Simulation summary

| Compound | System | Theory | Remark | Result |
|---|---|---|---|---|
| Cl-terminated Si(100)-(2×1), one Cl per dimer atom | etch step (*Si)2(*SiCl)Si• + C2F6(g) → (*Si)2(*SiCl)SiF + CF3(CF2)(g) (the dangling bond taking F from C2F6), 1.18 nm² surface cell | r²SCAN+rVV10 | - | ZPE(TS) − ZPE(adsorbed state) -0.07 eV; zero-point vibrational energy correction to the TS energy, with separated reactants as the zero of energy -0.05 eV; ZPE correction to the adsorption energy before reaction 0.01 eV; zero-point energy correction to the reaction energy, from separated reactants to separated products -0.05 eV |
| α-cristobalite SiO2(101) with 4.9 single Si-OH groups per nm² | reaction O-WF5* + SiH4 → O-WHF4* + SiH3F (ligand swap with a co-reactant; following O-H* + WF6 → O-WF5* + HF; the grafted W is bonded to one O of the surface), 1.63 nm² surface cell | r²SCAN+rVV10 | - | change in activation energy on including ZPE, with the adsorbed state as the initial state 0.06 eV; ZPE correction to the apparent activation barrier, measured from the separated reactants 0.10 eV; ZPE correction to the adsorption energy of the unreacted adsorbed state 0.04 eV; zero-point energy correction to the reaction energy from the separated reactants to the separated products 0.04 eV |
| H-covered Si0.5Ge0.5(001)-2×1 | reaction H* + H* → H2(g) (recombinative desorption) at neighbouring atoms of two dimers in one row (Si-H and Si-H), 2.46 nm² surface cell | r²SCAN+rVV10 | one random arrangement of the alloy | zero-point energy difference between transition state and initial state -0.10 eV; zero-point correction to ΔE_rxn, to the separated products -0.16 eV |
| clean Ge(001)-2×1, strained by −1.5% in its plane | reaction Si2H6(g) → SiH3* + SiH3* (dissociative adsorption; the two halves go to the two atoms of one dimer) at whichever two nearby dimer atoms give the lowest path (bare Ge and bare Ge), 2.48 nm² cell | r²SCAN+rVV10 | - | change in activation energy on including ZPE, with the adsorbed state as the initial state -0.07 eV; ZPE correction to the apparent activation barrier, measured from the separated reactants -0.05 eV; ZPE correction to the adsorption energy of the unreacted adsorbed state 0.02 eV; zero-point energy correction to the reaction energy from the separated reactants to the product 0.03 eV |